magnesium zinc oxide Mg₅ZnO₆ (No. 157), under biaxial strain of +2% in the (101̄0) plane by r2SCAN meta-GGA → unit-cell parameter c 5.184 Å, mass density 3.257 g/cc, ⟨dNN⟩ 1.977 Å, d_min(Mg–first shell) 1.972 Å, maximum first-shell bond length around magnesium 1.997 Å, ε⊥ (normal to the (101̄0) plane) -1.849 %
tungsten sulfide WS₂, 2D sheet, in-plane strain: -2%, biaxial by PBE+SOC → theoretical lowest direct band-gap energy E_dir 1.825 eV
calcium magnesium silicide CaMgSi (No. 62), +0.8% [001] uniaxial strain by PET-OMat-S+D3(BJ) (machine-learned potential) → energy relative to the unstrained structure 0.365 meV atom⁻¹, uniaxial stress (tension positive) 0.663 GPa
Fe2PtCo (Pmmm), on the lattice of Fe2PtPd by DFT (PBEsol) → ⟨dNN⟩ 2.582 Å, average distance from the Co site to its 12 nearest neighbors 2.634 Å